hexagonal Zr3Rh2Ga4 in P-6, no. 174, at a pressure of 4 GPa
functional: HSE06
volume per atom: 17 Å³/atom